| Formula | Space group | Theory | Result |
|---|---|---|---|
| rhodium gold silicide Rh<sub>2</sub>AuSi<sub>4</sub> | No. 166 | r2SCAN | states at Fermi level with spin-orbit coupling 0.32 per eV per atom |
| HfZr4Zn5 | P4/mmm | r2SCAN | states at Fermi level with spin-orbit coupling 0.17 per eV per atom; cohesive energy with spin-orbit coupling 3.88 eV/atom |